First-principles data

Y4SbTe3(001) surface [I4/mmm, no. 139] by r2SCAN+rVV10 -> E_surf 0.59 J m⁻²
Co8Pt3(103) surface [I4/mmm, no. 139] by r2SCAN -> E_surf 2.27 J m⁻²